As2 Ge1 La6 (Amm2) by DFT (r2SCAN) → E_f -1.0 eV atom⁻¹
Hf3VRh4 (I4/mmm), on the lattice of Nb3VRh4 by HISS (remark: doubtful) → largest local magnetic moment (spin contribution) 2.506 Bohr magnetons
FePt2Ag (P4/mmm) by PET-OMat-S (machine-learned potential) → G_Hill 58.72 GPa, Hill Young's modulus EH 156.0 GPa, C11 246.7 GPa, C12 73.31 GPa, C13 127.2 GPa, C33 214.8 GPa
intermetallic CoCd (P6/mmm), spins parallel by MS-PBEl → density of states within about 0.2 eV of the Fermi energy 0.544 states/eV per atom, spin polarisation in the vicinity of the Fermi level -37.47 %, largest local magnetic moment (spin contribution) 1.528 Bohr magnetons